DFT results

We ran HSE06 ΔSCF on r²SCAN+rVV10 geometries on a surface Hf atom (bonded to 6 O, and to 2 C of the adsorbate; 1.1 Å below the adsorbate-free surface's top heavy atom) beside intact adsorbed C2H4 on bare monoclinic HfO2(-111) (coverage 0.76 per nm²) (remark: its lab check passed, but had no case like this; less sure for a transition metal in a compound) and found that its core-level Hf 4f7/2 binding-energy shift (relative to the substrate's own line) is 0.34 eV.